a stack of HfO2/nitrided SiO2 on Si(001) (interface 2, the first interface of SiO2 with HfO2) was studied in TASK (remark: one small model of the interface; the same calculation in HSE06 missed its lab check), where its hole barrier from the VBM of amorphous SiO2 to the VBM of amorphous HfO2 (valence band offset) equals -0.32 eV and its electron barrier height from the amorphous SiO2 CBM to the amorphous HfO2 CBM equals -2.86 eV.